Computed values

Task: estimate the r²SCAN result for H diffusion along the coincidence interface of Cu(111) with Ti(0001) (matched at 4:3 surface cells, rotated by 30°, Ti strained by -0.6% and -0.6%) (remark: this method missed its lab check; an idealized interface).
Answer: ΔE_sub of H relative to the most stable H state there 0.87 eV

Q: What does r²SCAN give for bulk diffusion of H in Mo (remark: this method missed its lab check)?
A: The ΔE_sub of H relative to the most stable H state there is 2.03 eV and the energy penalty for interstitial occupancy by H relative to its most stable state there is 0.00 eV.

Task: estimate the r²SCAN result for diffusion of H along the (10-13)[1-210] symmetric tilt GB in hcp Ru (remark: this method missed its lab check).
Answer: ΔE_sub of H relative to the most stable H state there 1.77 eV and energy penalty for interstitial occupancy by H relative to its most stable state there 0.00 eV

Task: estimate the r²SCAN result for H diffusion along the Σ5(210)[001] symmetric tilt GB in bcc Nb (remark: this method missed its lab check).
Answer: ΔE_sub of H relative to the most stable H state there 1.00 eV and energy penalty for interstitial occupancy by H relative to its most stable state there 0.00 eV